H-terminated Si(001)-(2×1), gain peak (mostly the Si-H stretch of SiH bonded to B and two Si) in the infrared difference spectrum (after less before, reacting groups only, field normal to the surface, 20 cm-1 line width) of the step BH3(g) + H* → BH2* + H2(g) (at a surface Si atom), 2.4 nm² cell by r2SCAN+rVV10 (remark: the product may have lower forms) → harmonic wavenumber 2113 cm-1
(101) surface of α-cristobalite SiO₂ with 4.9 Q³ silanols/nm², band of the Si-O stretch of O bonded to Hf and Si (mixed with the Hf-O stretch of O bonded to Hf and Si; motion of the slab's own bonds; one mode per cell) at the reacting site after the step O-H* + HfCp(NMe2)3 → O-Hf(C5H5)(NMe2)2* + HNMe2, 1.6 nm² cell by r2SCAN+rVV10 (remark: such values missed their lab check in r2SCAN+rVV10; the product may have lower forms) → harmonic wavenumber 1057 cm-1, harmonic wavenumber with D in place of H 1056 cm-1